Computed values

formula; symmetry; functional; theoretical energy band gap [eV]
TiRh6Ir3; C2/m; DFT (r2SCAN); 0.00
ordered Cs0.5Rb0.5Cl; P4/mmm; hybrid DFT (HSE06); 6.63
Na4Cr2O8·3H2O; Fdd2; GW (G0W0 from r²SCAN); 5.92
BaHgTeS; Cmc21; G0W0 with spin-orbit coupling; 1.57
Ir4CuB2; C2/m; DFT (r2SCAN); 0.00
Li9Nb3Cd2; P4/mmm; DFT (PBEsol); 0.00
WS4; Pmmm; hybrid DFT (HSE06); 1.06
AlTaO4; C2/m; r²SCAN+rVV10; 4.66